We ran GGA-PBEsol on Zr4V8W4C5N3 (space group Fmm2) and found that its ΔH$_{f}$ is -0.5 eV atom⁻¹.
When a neutral Nb vacancy (Vac$_{\mathrm{Nb}}$) in VNbO$_{4}$ (space group Pmma) (24-atom supercell, elemental reference states) is calculated with GGA-PBEsol, the ΔE$_{f}$ is 2.7 eV.
When the (0001) surface of 9R Li (space group R-3m) (22.3 Å film) is calculated with HSE, the D(E) averaged from about 0.2 eV below to about 0.2 eV above E$_{F}$ is 0.415 states/eV per atom.
We ran PET-OMat-S (machine-learned potential) on ordered Ta$_{0.5}$Nb$_{0.5}$Ge$_{2}$ (space group C2/m) and found that its lowest zone-center optical phonon frequency (negative if imaginary) is 116.6 cm^-1.
We ran HSE on CaYPt$_{4}$Sn$_{2}$ (space group P$\bar{6}$m2) and found that its computed band gap is 0.0 eV.
We ran PBEsol+SOC on the (110) surface of TmPd2Sn (space group Fm-3m) (4.7 Å film) and found that its surface energy γ is 0.9 J/m².
When Bi substituting for Sb (BiSb) in famatinite (Cu$_{3}$SbS$_{4}$) (1 out of 4) is calculated with HSE, the D(E) averaged from about 0.4 eV below to about 0.4 eV above E$_{F}$ is 0.088 states/eV per atom.
When a neutral Ir vacancy (VIr) (13-fold site) in Ti$_{5}$MnIr$_{6}$ (space group Immm) (supercell of 24 atoms) is calculated with GGA-PBEsol, the average outward movement of the atoms coordinating the defect site is -0.057 Å and the maximum displacement of a host atom from its unrelaxed position is 0.284 Å.
When Pd$_{6}$SnTe$_{2}$ (space group I4mm) is calculated with HSE (remark: doubtful: it includes the strain energy of another functional's geometry), the ΔH$_{f}$ is -0.6 eV atom⁻¹.
When a neutral Sn-on-Se antisite (site 1 of 3) in Cd4SnSe5 (space group C2/m) (30-atom cell, from the pure elements) is calculated with LDA (remark: doubtful: it includes the strain energy of another functional's geometry), the ΔE$_{f}$ is 1.5 eV.
We ran HSE on the (100) surface of Nb2Se (space group C2/m) (20.8 Å film) and found that its work function Φ is 3.9 eV.
We ran HISS on the (10-10) surface of Cu2Si (space group P-62m) (9.9 Å film) and found that its computed band gap is 0.0 eV.